DFT results

## α-cristobalite SiO2(101) with 4.9 single silanols per nm², etch step (*O)2(*S)SiF + HF(g) → (*O)2SiF2 + *SH (HF breaking the Si-S back bond; S in place of one of the site's O neighbours), 1.63 nm² cell
r²SCAN+rVV10 results
length of the newly formed Si–F bond in the product: 1.57 angstrom
length of the newly formed S–H bond in the product: 1.34 angstrom

## NH2/NH-terminated β-Si3N4(0001) (6.0 NH2/nm², 6.0 NH/nm²), etch step (*N)2(*NH)SiBr + HF(g) + H2O(g) → (*N)2(*NH)SiF + HBr(g) + H2O(g) (HF replacing Br, with H2O as the proton's relay), 1.50 nm² surface cell
r²SCAN+rVV10 results
length of the newly formed Si–F bond in the product: 1.62 angstrom

## Si(111) with one F bonded to every outermost Si atom, etch step (*Si)3Si• + IF5(g) → (*Si)3SiF + IF4(g) (the dangling bond taking F from IF5), 1.15 nm² surface cell
r²SCAN+rVV10 results
length of the newly formed Si-F bond in the product: 1.60 angstrom